DFT results

Ag4BrIO (I4mm) by HSE06 => calculated VBM–CBM gap 0.9 eV
MgSSeZn (P-4m2) by HSE06 => calculated VBM–CBM gap 3.2 eV
Ge5Si3 (Cm), -2% biaxial strain in the (010) plane by B3LYP+SOC => calculated VBM–CBM gap 1.3 eV
LaYSbC2 (I4mm), on the lattice of LaYSbO2 by HSE06 => calculated VBM–CBM gap 0.0 eV
AlSb (F-43m) by r2SCAN+rVV10 => calculated VBM–CBM gap 1.4 eV; vs expt.: band gap 1.63 eV (300 K)
ordered BaSe0.25Te0.75 (Pmmm), external pressure of 4.5 GPa by HSE06 => calculated VBM–CBM gap 2.1 eV
AlAu (P-6m2), SL with (m, n) = (3, 3) by PBEsol => calculated VBM–CBM gap 0.0 eV; vs expt.: AlAu (monoclinic B31, P21/m): band gap 0 eV (metallic, no gap)
CdTe6Zn5 (R3m) by vdW-DF2 => calculated VBM–CBM gap 0.2 eV
Al3Ir2Rh (Cmmm), (001) plane strained biaxially by -2% by PBEsol+SOC => calculated VBM–CBM gap 0.0 eV
stannite Cu2GeS4Zn by HSE06 => calculated VBM–CBM gap 1.6 eV; vs expt.: band gap 2.25 eV (stannite, 300 K, direct)
GaMg3O (Pm-3m) by HISS => calculated VBM–CBM gap 0.0 eV
Cu2FeCl4 (I-42m) by PBEsol => calculated VBM–CBM gap 0.0 eV
Bi2LaLi2Na (P-3m1), with the lattice vectors of NaLi2LaSb2 by sX-LDA (remark: doubtful: the gap is so narrow that the bands may be crossed or inverted) => calculated VBM–CBM gap 0.0 eV
Na3NbS2Se2 (Fmm2) by r2SCANh => calculated VBM–CBM gap 2.4 eV
Cd3S2Se (Imm2) by HISS => calculated VBM–CBM gap 2.3 eV
CoMn (P4/mmm) by HSE06 => calculated VBM–CBM gap 0.0 eV